| Formula | Symmetry | Theory | Remark | Result |
|---|---|---|---|---|
| HfReSe$_{3}$Te | P3m1 | vdW-DF2 | - | electronic density of states near the Fermi level (within about 0.2 eV) 0.612 states/eV per atom; near-E$_{F}$ spin polarization 46.50 %; maximum site-projected spin moment 0.958 Bohr magnetons |
| BaPb | P63/mmc | optPBE-vdW | doubtful | electronic density of states near the Fermi level (within about 0.2 eV) 1.324 states/eV per atom; mean Fermi velocity ⟨v$_{F}$⟩ 3.419 10⁵ m/s |